Simulation summary

formula, symmetry, system, theory, remark, result
GaIn3Se4, Cm, -, PBE+D3(BJ), -, directionally averaged hole effective mass (harmonic mean) 0.114 m_e
Hf2ZrS3Se3, P3m1, -0.75% biaxial strain in the (0001) plane, r²SCAN+D3(BJ), -, directionally averaged hole effective mass (harmonic mean) 0.273 m_e; elastic strain energy 1.365 meV atom⁻¹; half-trace of the in-plane stress tensor (compression negative) -1.195 GPa
K2TaNbO6, P4mm, -, revPBE, -, directionally averaged hole effective mass (harmonic mean) 1.565 m_e
Al2Zn2O5, P63/mmc, "-3% (10-10) biaxial strain, out-of-plane dimension fixed", GGA-PBEsol, -, directionally averaged hole effective mass (harmonic mean) 1.824 m_e; elastic strain energy 26.82 meV atom⁻¹; half-trace of the in-plane stress tensor (compression negative) -14.50 GPa
InScN2, P4/nmm, -, r²SCAN, -, directionally averaged hole effective mass (harmonic mean) 0.517 m_e
CaPbF4, R-3m, -, r²SCAN+rVV10, -, directionally averaged hole effective mass (harmonic mean) 4.359 m_e
Hg2Pb3Se5, C2/m, -, vdW-DF-cx, doubtful: the gap is so narrow that the bands may be inverted, directionally averaged hole effective mass (harmonic mean) 0.458 m_e
La3AgGeS7, P63, "+2% biaxial strain in the (0001) plane, other dimensions held", GGA-PBE, -, directionally averaged hole effective mass (harmonic mean) 1.137 m_e; elastic strain energy 7.172 meV atom⁻¹; half-trace of the in-plane stress tensor (compression negative) 2.449 GPa